DFT results

compound  system  method  remark  thermodynamic charge transition level ε(+1/0) referenced to the Al0.25Ga0.75N valence band maximum [eV]  trap depth below the Al0.25Ga0.75N conduction band edge, +1/0 transition [eV]  (+1/0) charge transition level above the a-Si3N4 VBM [eV]  (+1/0) charge transition level below the CBM of amorphous Si3N4 [eV]  thermodynamic charge transition level ε(0/-1) referenced to the Al0.25Ga0.75N valence band maximum [eV]  trap depth below the Al0.25Ga0.75N conduction band edge, 0/-1 transition [eV]
near-interface Si dangling bond with three N back-bonds at Si3N4 on both polar faces of Al0.25Ga0.75N  N-face (000-1) Al0.25Ga0.75N/a-Si3N4 interface 2, 1.0 Å into the Si3N4  HSE06  one site in one model; this method missed its lab check  3.23  0.49  2.70  1.75  3.44  0.28